InGaZnO4 [P2/m], N on O's site next to Si on Ga's site, with its cations ordered, in its lowest form at each charge | hybrid DFT (HSE06) (remark: the supercell may bias an open shell's anisotropy; not checked against measurements) | Fermi level above E$_V$ at which the stable charge state changes between +2 and +1, for a hydrostatic volume change of -1.5% 0.633 eV | Fermi level above E$_V$ at which the stable charge state changes between +2 and +1, for a hydrostatic volume change of +1.5% 0.797 eV | Fermi level above E$_V$ at which the stable charge state changes between +2 and +1, with -2% biaxial strain in the (001) plane 0.675 eV | Fermi level above E$_V$ at which the stable charge state changes between +2 and +1, with +2% biaxial strain in the (001) plane 0.744 eV | CTL (+2/+1) referenced to the valence band edge at -1% strain, uniaxial loading along [100] 0.693 eV | CTL (+2/+1) referenced to the valence band edge at +1% strain, uniaxial loading along [100] 0.746 eV
low quartz (SiO$_2$), silicon self-interstitial, q = +2, point group C1 | DFT (r2SCAN) (remark: further local modes may be missing) | shortest Si–O bond length at the defect 1.615 Å | net spin magnetic moment 0 Bohr magnetons